Computed values

[rev-vdW-DF2] HfTa2S2Se4 [P3m1]: calculated energy band gap = 0.0 eV
[PET-OMAD-S (machine-learned potential)] Zr3Ir2Cu [Cmmm], -1.5% uniaxial strain along [001]: strain energy per atom = 0.768 meV per atom, uniaxial stress σ (positive in tension) = -0.865 GPa
[HSE06+D3] krypton [Im-3m, No. 229], at a pressure of 2 GPa (remark: doubtful): harmonic mean of the directional hole effective masses = 1.456 m₀
[MACE-MPA-0 (machine-learned potential)] BaBrHO [P63mc, No. 186]: bulk elastic modulus = 29 GPa
[r2SCAN meta-GGA] Co3Mo3Nb [P-6m2, No. 187], -1.5% axial strain in the [11-20] direction: DOS near E_F (about ±0.2 eV) = 0.894 states/eV per atom, strain energy per atom = 3.240 meV per atom, uniaxial stress σ (positive in tension) = -5.544 GPa
[DFT (PBEsol)] Ge11SiSn2 [R3m, No. 160] (remark: doubtful): DOS near E_F (about ±0.4 eV) = 0.147 states/eV per atom
[r2SCAN meta-GGA] Ca2CrO4 [I4/mmm, No. 139], +3% [110]/[001] shear strain: mean NN distance = 2.002 Å, smallest first-neighbour distance of chromium = 1.846 Å, distance from Cr to its farthest first-shell neighbor = 1.969 Å
[DFT (PBEsol)] LiLa2FeO6 [R-3], +1.5% uniaxial strain along [0001], other dimensions held (remark: not the ground state): net magnetization = 0.3 μB per atom